Relaxed structures from a DFT study of an O vacancy near the interface of monoclinic HfO2(001) on amorphous SiO2

They can include metastable forms and reference structures, such as a clean host or a free molecule. Learned potentials proposed many of the starting structures, and made any amorphous part.

A reaction's end (HHf50O177Si39, charge +1), relaxed in HSE06:
267
Lattice="11.4649 0 0 0.1224 11.5557 0 0 0 26.6217" pbc="T T T"
O 10.504 1.831 0.121
O 0.545 4.083 0.064
O 2.882 8.601 0.115
O 7.927 8.8 0.115
O 3.446 11.311 0.096
O 1.15 6.756 0.213
O 6.15 4.127 0.298
O 2.82 2.301 0.517
O 9.67 5.304 0.541
O 0.603 9.334 0.518
O 7.458 0.223 0.645
Hf 5.697 11.353 0.658
O 5.353 6.926 0.969
Hf 9.997 9.019 0.989
Hf 3.423 6.818 1.058
Hf 0.794 2.234 1.227
Hf 7.757 4.489 1.231
Hf 9.126 0.789 1.411
Hf 4.782 3.105 1.364
Hf 0.125 5.581 1.583
Hf 2.409 10.12 1.57
Hf 6.807 7.964 1.691
O 1.208 0.328 1.789
O 8.314 2.695 1.802
H 3.686 4.834 1.758
O 5.834 9.701 1.879
O 10.673 7.366 2.025
O 5.486 1.447 2.35
O 10.135 10.698 2.409
O 7.761 6.155 2.459
O 0.948 3.791 2.551
O 3.282 8.403 2.6
O 10.836 1.764 2.74
O 1.876 6.233 2.71
O 8.619 8.665 2.715
O 6.3 4.019 2.806
O 3.871 10.986 2.786
O 3.574 2.904 3.184
O 10.372 5.131 3.242
O 8.166 0.58 3.294
O 1.251 9.754 3.283
O 5.956 7.62 3.554
Hf 0.217 0.016 3.668
Hf 7.16 2.307 3.697
Hf 9.505 6.982 3.72
Hf 2.59 4.58 3.785
Hf 4.857 9.368 3.764
Hf 3.972 1.071 4.036
Hf 1.785 7.95 4.149
Hf 8.675 10.311 4.104
Hf 10.854 3.354 4.173
Hf 6.327 5.692 4.177
O 1.944 0.819 4.405
O 4.317 5.415 4.417
O 6.664 10.078 4.444
O 8.863 3.06 4.502
O 11.255 7.545 4.565
O 5.862 1.339 5.026
O 1.309 3.642 5.12
O 8.231 5.943 5.115
O 10.556 10.566 5.051
O 3.657 8.259 5.164
O 11.164 1.479 5.341
O 4.385 10.744 5.347
O 6.614 3.792 5.375
O 2.064 6.073 5.391
O 8.975 8.393 5.362
O 3.594 2.08 5.879
O 1.379 8.975 5.91
O 8.291 11.301 5.927
O 10.504 4.383 5.965
O 5.96 6.565 6.056
Hf 1.6 1.737 6.306
Hf 10.861 8.629 6.348
Hf 6.293 10.973 6.303
Hf 8.484 4.069 6.361
Hf 3.937 6.37 6.377
Hf 9.909 0.426 6.726
Hf 5.325 2.764 6.721
Hf 0.766 5.078 6.821
Hf 7.703 7.354 6.795
Hf 3.122 9.664 6.759
O 2.148 11.451 7.039
O 8.97 2.243 7.127
O 4.354 4.537 7.117
O 6.709 9.124 7.082
O 11.323 6.869 7.241
O 10.887 10.278 7.644
O 6.209 1.056 7.651
O 1.648 3.356 7.716
O 8.576 5.66 7.768
O 4.008 7.956 7.761
O 4.791 10.521 7.93
O 0.11 1.287 7.951
O 7.02 3.631 7.987
O 2.451 5.921 8.028
O 9.354 8.198 8.023
O 8.833 0.088 8.517
O 4.279 2.437 8.525
O 2.016 9.305 8.502
O 11.16 4.717 8.624
O 6.677 7.044 8.674
Hf 7.913 1.877 8.908
Hf 5.671 8.81 8.946
Hf 1.092 11.115 8.887
Hf 3.325 4.212 8.975
Hf 10.227 6.523 9.082
Hf 4.701 0.603 9.291
Hf 0.16 2.896 9.387
Hf 7.101 5.214 9.447
Hf 9.38 9.834 9.367
Hf 2.491 7.557 9.465
O 2.706 0.267 9.663
O 7.391 9.548 9.718
O 9.638 2.444 9.865
O 5.095 4.9 9.85
O 0.529 7.105 9.924
O 6.587 0.853 10.248
O 11.261 10.143 10.201
O 2.026 3.189 10.305
O 8.968 5.379 10.391
O 4.432 7.745 10.385
O 7.339 3.297 10.529
O 5.139 10.236 10.51
O 0.468 1 10.551
O 2.836 5.61 10.628
O 9.695 7.924 10.72
O 4.317 1.627 11.062
O 2.114 8.833 11.104
O 8.97 10.955 11.133
O 11.254 3.866 11.254
Hf 2.321 1.217 11.537
O 6.717 6.119 11.507
Hf 9.217 3.626 11.594
Hf 4.71 5.925 11.629
Hf 7.061 10.466 11.605
Hf 0.115 8.25 11.717
Hf 6.128 2.205 11.798
Hf 10.755 11.538 11.838
Hf 3.859 9.469 11.903
Hf 1.554 4.598 12.037
O 3.017 11.139 12.333
Hf 8.403 7.035 12.405
O 7.515 8.762 12.365
O 5.009 3.864 12.48
O 1.462 6.869 12.569
O 11.005 9.835 12.703
O 9.632 1.656 12.793
O 7.205 0.676 12.873
O 2.544 2.897 12.851
O 7.613 3.074 13.04
O 4.007 7.699 12.988
O 9.342 4.95 13.083
O 5.452 10.519 13.08
O 0.689 0.647 13.155
O 10.478 7.071 13.173
O 3.284 5.387 13.264
Si 4.001 3.121 13.547
O 4.779 1.61 13.597
Si 8.246 1.707 13.648
O 0.464 4.779 13.647
Si 2.716 6.879 13.588
Si 10.581 5.582 13.938
Si 5.029 0.06 14.236
O 1.594 9.814 14.262
O 8.058 6.934 14.371
Si 0.817 11.273 14.471
O 3.921 3.549 15.054
O 2.301 7.4 15.059
O 10.775 11.007 15.057
O 3.913 11.062 15.065
O 8.195 1.68 15.267
O 6.135 0.252 15.38
O 10.403 5.378 15.533
Si 1.609 8.791 15.533
O 8.957 9.095 15.571
O 1.502 0.394 15.72
Si 8.216 7.652 15.791
O 11.529 8.636 15.953
Si 10.348 9.761 16.015
Si 6.89 1.382 16.237
Si 2.894 11.117 16.3
O 5.998 2.731 16.447
O 6.763 7.84 16.445
Si 4.61 3.58 16.502
O 2.457 9.587 16.67
O 4.79 5.145 16.832
O 9.021 6.869 16.986
Si 10.25 5.832 17.075
O 3.513 2.951 17.492
O 10.239 10.309 17.512
O 3.403 0.309 17.567
O 0.142 6.554 17.574
O 7.211 0.765 17.692
O 4.562 7.702 17.669
Si 6.068 8.312 17.807
O 6.309 9.897 17.878
Si 4.188 6.146 17.957
O 2.607 5.983 18.118
O 10.016 4.657 18.206
Si 3.06 1.682 18.361
O 1.487 1.696 18.688
Si 7.031 11.076 18.714
Si 1.192 6.356 18.775
Si 10.059 10.574 19.078
O 6.619 7.707 19.223
O 4.928 5.688 19.317
O 8.463 10.678 19.373
O 10.732 0.364 19.454
O 1.325 7.703 19.637
O 3.958 1.727 19.683
Si 10.706 4.363 19.675
O 0.645 5.168 19.722
Si 0.378 1.457 19.845
O 10.745 9.376 19.932
O 5.95 11.395 19.867
O 11.014 2.822 19.994
Si 6.109 6.45 20.097
O 7.351 5.467 20.345
Si 0.726 8.908 20.498
O 1.819 10.113 20.458
Si 4.809 0.789 20.671
O 9.777 4.85 20.91
O 1.183 0.994 21.196
O 5.812 1.736 21.494
Si 8.32 5.005 21.546
O 5.46 6.827 21.547
O 3.801 11.544 21.549
Si 2.198 11.234 21.576
O 7.732 3.593 22.141
O 5.191 4.198 22.054
O 0.555 8.473 22.057
Si 6.237 2.999 22.371
Si 5.04 5.706 22.633
O 8.325 6.166 22.704
O 1.719 10.611 23.021
O 3.578 5.884 23.248
Si 0.76 9.333 23.403
O 6.089 2.419 23.892
O 6.041 5.804 23.9
Si 7.429 6.58 23.996
O 10.794 9.799 23.973
O 7.145 8.142 24.252
O 10.143 0.686 24.35
O 11.212 2.986 24.435
O 1.732 4.618 24.372
O 8.293 10.393 24.51
O 3.549 1.383 24.591
Si 3.235 5.112 24.633
O 1.361 8.419 24.601
O 10.748 5.514 24.774
Si 9.819 10.75 24.811
Si 4.836 2.372 24.879
O 4.172 3.824 24.916
Si 0.344 4.347 25.07
Si 11.092 1.61 25.22
O 8.175 6.017 25.331
Si 7.293 9.382 25.29
O 1.14 1.105 25.698
O 5.952 10.156 25.706
Si 9.715 6.218 25.787
O 3.42 6.003 25.92
Si 2.776 1.088 25.983
O 10.159 7.727 26.025
Si 1.362 8.232 26.193
O 5.24 1.777 26.361
O 9.969 10.752 26.433

A reaction's end (HHf50O177Si39, charge +1), relaxed in HSE06:
267
Lattice="11.4649 0 0 0.1224 11.5557 0 0 0 26.6217" pbc="T T T"
O 10.528 1.822 0.113
O 0.528 4.09 0.068
O 2.9 8.617 0.121
O 7.938 8.809 0.095
O 3.479 11.335 0.115
O 6.126 4.347 0.344
H 5.581 6.07 0.295
O 1.214 6.758 0.253
O 2.815 2.312 0.519
O 9.649 5.303 0.514
O 0.608 9.323 0.516
O 7.475 0.223 0.65
Hf 5.704 11.417 0.683
O 5.397 6.908 0.777
Hf 10.018 9.018 0.975
Hf 3.28 6.713 1.139
Hf 0.806 2.233 1.233
Hf 7.794 4.48 1.26
Hf 9.151 0.774 1.41
Hf 4.741 3.219 1.416
Hf 0.087 5.557 1.595
Hf 2.428 10.11 1.561
Hf 6.848 8.013 1.702
O 1.215 0.318 1.781
O 8.309 2.666 1.787
O 5.833 9.696 1.863
O 10.642 7.351 2.017
O 5.467 1.446 2.373
O 7.745 6.159 2.441
O 10.14 10.668 2.408
O 0.899 3.785 2.557
O 3.295 8.353 2.588
O 10.834 1.736 2.737
O 1.789 6.265 2.729
O 8.592 8.655 2.703
O 6.322 3.992 2.821
O 3.874 10.956 2.796
O 3.577 2.888 3.196
O 10.319 5.111 3.22
O 8.169 0.555 3.287
O 1.268 9.741 3.274
O 5.889 7.579 3.467
Hf 0.229 0.001 3.666
Hf 7.157 2.274 3.699
Hf 2.643 4.599 3.722
Hf 9.498 6.967 3.726
Hf 4.845 9.354 3.768
Hf 3.985 1.06 4.035
Hf 8.677 10.303 4.114
Hf 10.864 3.337 4.177
Hf 6.305 5.675 4.173
Hf 1.775 7.944 4.164
O 1.949 0.808 4.399
O 6.662 10.031 4.448
O 8.859 3.037 4.502
O 4.319 5.381 4.49
O 11.24 7.543 4.562
O 5.871 1.319 5.037
O 10.556 10.556 5.048
O 1.3 3.629 5.112
O 8.211 5.935 5.099
O 3.652 8.263 5.166
O 11.163 1.466 5.335
O 6.608 3.785 5.382
O 2.06 6.092 5.394
O 8.966 8.384 5.358
O 4.389 10.736 5.351
O 3.603 2.07 5.881
O 10.495 4.395 5.947
O 1.367 8.977 5.916
O 8.288 11.297 5.919
O 5.952 6.598 6.032
Hf 1.603 1.746 6.295
Hf 6.288 10.966 6.307
Hf 8.482 4.057 6.352
Hf 3.926 6.362 6.389
Hf 10.854 8.623 6.354
Hf 9.91 0.422 6.725
Hf 5.324 2.76 6.729
Hf 0.771 5.068 6.798
Hf 7.694 7.349 6.794
Hf 3.115 9.666 6.763
O 2.146 11.452 7.038
O 8.972 2.238 7.128
O 4.374 4.542 7.145
O 6.717 9.126 7.095
O 11.32 6.862 7.234
O 10.883 10.275 7.643
O 6.207 1.049 7.656
O 1.653 3.355 7.713
O 8.568 5.657 7.756
O 4.002 7.958 7.768
O 0.106 1.288 7.947
O 4.789 10.517 7.932
O 7.023 3.622 7.991
O 2.448 5.916 8.029
O 9.354 8.194 8.022
O 8.827 0.081 8.513
O 4.277 2.433 8.531
O 2.01 9.306 8.504
O 11.155 4.709 8.609
O 6.666 7.035 8.667
Hf 7.913 1.872 8.91
Hf 5.669 8.807 8.95
Hf 1.09 11.117 8.885
Hf 3.324 4.211 8.981
Hf 10.229 6.514 9.073
Hf 4.699 0.6 9.295
Hf 0.158 2.896 9.383
Hf 7.099 5.208 9.444
Hf 9.377 9.828 9.369
Hf 2.489 7.556 9.466
O 2.705 0.263 9.665
O 7.389 9.539 9.727
O 9.637 2.437 9.867
O 5.095 4.892 9.862
O 0.526 7.101 9.921
O 11.257 10.142 10.2
O 6.585 0.85 10.253
O 2.022 3.187 10.306
O 8.966 5.372 10.38
O 4.43 7.742 10.388
O 0.466 0.998 10.549
O 7.338 3.294 10.531
O 5.137 10.234 10.513
O 2.835 5.609 10.63
O 9.693 7.92 10.72
O 4.315 1.626 11.066
O 2.112 8.831 11.104
O 8.968 10.956 11.132
O 11.251 3.871 11.249
Hf 2.318 1.217 11.537
O 6.718 6.121 11.508
Hf 9.215 3.626 11.591
Hf 4.71 5.924 11.632
Hf 7.059 10.467 11.608
Hf 0.111 8.249 11.715
Hf 6.126 2.205 11.801
Hf 10.753 11.538 11.837
Hf 3.855 9.469 11.905
Hf 1.552 4.597 12.037
O 3.013 11.139 12.336
Hf 8.4 7.038 12.408
O 7.516 8.767 12.374
O 5.008 3.865 12.486
O 1.458 6.869 12.57
O 11.005 9.835 12.702
O 9.63 1.657 12.794
O 7.203 0.677 12.876
O 2.542 2.897 12.852
O 7.612 3.075 13.041
O 4.003 7.701 12.991
O 9.338 4.955 13.078
O 5.449 10.521 13.084
O 0.685 0.649 13.155
O 10.474 7.075 13.175
O 3.281 5.388 13.266
O 4.777 1.612 13.601
Si 8.245 1.709 13.649
Si 3.998 3.122 13.55
O 0.459 4.778 13.645
Si 2.713 6.88 13.588
Si 10.576 5.584 13.936
Si 5.027 0.062 14.24
O 1.594 9.818 14.263
O 8.048 6.934 14.373
Si 0.815 11.275 14.471
O 3.915 3.55 15.058
O 2.3 7.403 15.06
O 10.773 11.006 15.058
O 3.912 11.067 15.072
O 8.193 1.685 15.269
O 6.134 0.255 15.384
O 10.398 5.381 15.531
Si 1.609 8.795 15.534
O 8.959 9.092 15.575
O 1.498 0.398 15.721
Si 8.207 7.654 15.792
O 11.53 8.637 15.954
Si 10.348 9.76 16.017
Si 6.888 1.387 16.239
Si 2.889 11.122 16.304
O 5.995 2.735 16.449
O 6.755 7.864 16.443
Si 4.606 3.584 16.505
O 2.453 9.592 16.673
O 4.787 5.149 16.833
O 8.999 6.858 16.987
Si 10.236 5.829 17.072
O 3.511 2.957 17.498
O 10.241 10.308 17.514
O 3.393 0.315 17.574
O 0.118 6.563 17.579
O 7.21 0.772 17.695
O 4.551 7.71 17.659
Si 6.054 8.326 17.804
Si 4.173 6.156 17.949
O 6.29 9.911 17.891
O 2.59 5.993 18.095
O 10.012 4.646 18.199
Si 3.057 1.689 18.369
O 1.485 1.708 18.7
Si 7.027 11.086 18.72
Si 1.18 6.36 18.768
Si 10.058 10.576 19.079
O 6.603 7.715 19.218
O 4.897 5.705 19.32
O 8.461 10.678 19.372
O 10.729 0.368 19.455
O 1.321 7.703 19.636
O 3.958 1.735 19.689
Si 10.7 4.363 19.67
O 0.641 5.166 19.714
Si 0.373 1.461 19.854
O 10.745 9.381 19.938
O 5.961 11.418 19.884
O 11.006 2.825 20.007
Si 6.088 6.46 20.09
O 7.327 5.468 20.325
Si 0.725 8.907 20.499
O 1.82 10.111 20.461
Si 4.808 0.803 20.683
O 9.765 4.868 20.893
O 1.177 0.99 21.204
O 5.795 1.757 21.519
Si 8.307 5.028 21.524
O 5.45 6.842 21.544
Si 2.198 11.232 21.58
O 3.799 11.55 21.552
O 7.728 3.621 22.139
O 5.187 4.221 22.075
O 0.558 8.466 22.057
Si 6.236 3.022 22.385
Si 5.034 5.732 22.642
O 8.309 6.212 22.662
O 1.724 10.602 23.024
O 3.578 5.918 23.271
Si 0.767 9.322 23.406
O 6.118 2.452 23.912
O 6.044 5.852 23.902
Si 7.431 6.636 23.96
O 10.8 9.787 23.977
O 7.135 8.194 24.232
O 10.174 0.684 24.339
O 11.247 2.981 24.429
O 1.745 4.649 24.403
O 8.303 10.425 24.505
O 3.6 1.395 24.621
O 1.368 8.401 24.601
Si 3.249 5.136 24.655
O 10.75 5.506 24.762
Si 9.834 10.757 24.804
Si 4.87 2.405 24.908
O 4.193 3.851 24.909
Si 0.35 4.347 25.072
Si 11.123 1.604 25.213
O 8.184 6.069 25.286
Si 7.289 9.427 25.283
O 1.166 1.09 25.681
O 5.963 10.211 25.718
Si 9.716 6.224 25.762
Si 2.795 1.101 25.993
O 3.469 6.008 25.953
O 10.196 7.718 26.022
Si 1.399 8.239 26.195
O 5.289 1.875 26.403
O 9.983 10.755 26.427
